Computed values

DFT-LDA gives a Cr dopant on a Zr site (CrZr) in Zr3O (space group P6322) (substitution level 1/18) an electronic DOS in a window of about ±0.4 eV centered on the Fermi energy of 0.750 states/eV per atom, a spin polarisation near the Fermi level of 3.31 %, a net magnetic moment of the simulation cell (spin only) of 2.558 μ_B and a largest local spin magnetic moment μ_spin of 3.203 μ_B.